Ca3SiO5 [P63mc] by DFT (r2SCAN) → strongest Raman line 809 cm-1, strongest Raman line percent of area 31, strongest Raman line efficiency 19 ×10⁻⁹ per cm per sr, total Raman efficiency 61 ×10⁻⁹ per cm per sr, mean electronic permittivity 3.01
AACH (NH4Al(CO3)(OH)2) [#62] by r2SCAN+rVV10 and r2SCAN → strongest Raman line 3561 cm-1, strongest Raman line percent of area 18, strongest Raman line efficiency 59 ×10⁻⁹ per cm per sr, total Raman efficiency 330 ×10⁻⁹ per cm per sr, mean electronic permittivity 2.46
ordered Mg0.5Cd0.5Se0.5S0.5 [#156] by r2SCAN+rVV10 and r2SCAN → strongest Raman line 56 cm-1, strongest Raman line percent of area 62, strongest Raman line efficiency 280 ×10⁻⁹ per cm per sr, total Raman efficiency 450 ×10⁻⁹ per cm per sr, mean electronic permittivity 4.89
alpha-eucryptite (LiAlSiO4) [R3] by DFT (r2SCAN) → strongest Raman line 557 cm-1, strongest Raman line percent of area 15, strongest Raman line efficiency 7.5 ×10⁻⁹ per cm per sr, total Raman efficiency 50 ×10⁻⁹ per cm per sr, mean electronic permittivity 2.48
Sr(OH)Cl [P63mc] by DFT (r2SCAN) → strongest Raman line 3765 cm-1, strongest Raman line percent of area 38, strongest Raman line efficiency 42 ×10⁻⁹ per cm per sr, total Raman efficiency 110 ×10⁻⁹ per cm per sr, mean electronic permittivity 2.63
Zn4Te3Se [P-43m] by r2SCAN+rVV10 and r2SCAN → strongest Raman line 184 cm-1, strongest Raman line percent of area 69, strongest Raman line efficiency 150 ×10⁻⁹ per cm per sr, total Raman efficiency 220 ×10⁻⁹ per cm per sr, mean electronic permittivity 7.52
potassium hexafluoroarsenate (KAsF6) [#148] by DFT (r2SCAN) → strongest Raman line 671 cm-1, strongest Raman line percent of area 67, strongest Raman line efficiency 56 ×10⁻⁹ per cm per sr, total Raman efficiency 83 ×10⁻⁹ per cm per sr, mean electronic permittivity 1.97
Ag4P2S7 [#15] by DFT (r2SCAN) → strongest Raman line 384 cm-1, strongest Raman line percent of area 37, strongest Raman line efficiency 2500 ×10⁻⁹ per cm per sr, total Raman efficiency 6700 ×10⁻⁹ per cm per sr, mean electronic permittivity 6.17
Ba4TeSe3 [Pmmm] by r2SCAN+rVV10 and r2SCAN → strongest Raman line 136 cm-1, strongest Raman line percent of area 64, strongest Raman line efficiency 9.7 ×10⁻⁹ per cm per sr, total Raman efficiency 15 ×10⁻⁹ per cm per sr, mean electronic permittivity 4.96
bismuth pentafluoride (BiF5) [#87] by r2SCAN+rVV10 and r2SCAN → strongest Raman line 576 cm-1, strongest Raman line percent of area 74, strongest Raman line efficiency 550 ×10⁻⁹ per cm per sr, total Raman efficiency 740 ×10⁻⁹ per cm per sr, mean electronic permittivity 2.61
Sn2B2O5 [#1] by DFT (r2SCAN) → strongest Raman line 201 cm-1, strongest Raman line percent of area 8, strongest Raman line efficiency 110 ×10⁻⁹ per cm per sr, total Raman efficiency 1400 ×10⁻⁹ per cm per sr, mean electronic permittivity 4.29
octalithium silicate (Li8SiO6) [#185] by DFT (r2SCAN) → strongest Raman line 809 cm-1, strongest Raman line percent of area 36, strongest Raman line efficiency 23 ×10⁻⁹ per cm per sr, total Raman efficiency 64 ×10⁻⁹ per cm per sr, mean electronic permittivity 2.62
AgInGeTe4 [#82] by r2SCAN+rVV10 and r2SCAN → strongest Raman line 125 cm-1, strongest Raman line percent of area 27, strongest Raman line efficiency 29000 ×10⁻⁹ per cm per sr, total Raman efficiency 110000 ×10⁻⁹ per cm per sr, mean electronic permittivity 11.16
CuSc5S8 [#216] by DFT (r2SCAN) → strongest Raman line 361 cm-1, strongest Raman line percent of area 24, strongest Raman line efficiency 1900 ×10⁻⁹ per cm per sr, total Raman efficiency 8100 ×10⁻⁹ per cm per sr, mean electronic permittivity 7.31
NiAs-type chromium antimonide by DFT (r2SCAN) → strongest Raman line 132 cm-1
Bi3InS6 [#36] by r2SCAN+rVV10 and r2SCAN → strongest Raman line 203 cm-1, strongest Raman line percent of area 13, strongest Raman line efficiency 2000 ×10⁻⁹ per cm per sr, total Raman efficiency 16000 ×10⁻⁹ per cm per sr, mean electronic permittivity 11.20